## gas-phase ligand-exchange reaction AlH(CH3)2 + SiH2Cl2 → AlH(CH3)Cl + SiH2ClCH3
ωB97X-D3(BJ) results
r(Al–Cl) for the bond formed in the first product: 2.10 Å
Mayer bond order (MBO) of the newly formed Al–Cl bond in the first product: 1.16
net atomic charge of Al in the first product by Hirshfeld partitioning: 0.55 e
length of the newly formed Si–C bond in the second product: 1.86 Å
Si–C Mayer bond order in the second product (new bond): 1.13
net charge on Si in the second product from Hirshfeld population analysis: 0.35 e

## gas-phase reaction AlH(CH3)2 + HCl → AlH(CH3)Cl + CH4
ωB97X-D3(BJ) results
r(Al–Cl) for the bond formed in the first product: 2.10 Å
Mayer bond order (MBO) of the newly formed Al–Cl bond in the first product: 1.16
net atomic charge of Al in the first product by Hirshfeld partitioning: 0.55 e
length of the newly formed H–C bond in the second product: 1.10 Å
H–C Mayer bond order in the second product (new bond): 1.00

## the reactant complex of the gas-phase insertion AlCl3 + SiF2 → Al(SiClF2)Cl2, singlet
ωB97X-D3(BJ) results
Al-Cl internuclear distance for the bond broken in going from reactants to products: 2.21 Å
Mayer bond order of the Al–Cl bond broken in the reaction: 0.79
r_Al–Si (bond formed during the reaction): 3.03 Å
aluminum-silicon bond order from Mayer analysis for the bond that the reaction forms: 0.05
r_Si–Cl (bond formed during the reaction): 2.46 Å
silicon-chlorine bond order from Mayer analysis for the bond that the reaction forms: 0.54

## gaseous AlCl(OEt), name: chloro(ethoxo)aluminium
ωB97X-D3(BJ) results
Al–Cl interatomic distance: 2.116 Å
Al–O interatomic distance: 1.684 Å
Cl-Al-O bond angle: 118 degrees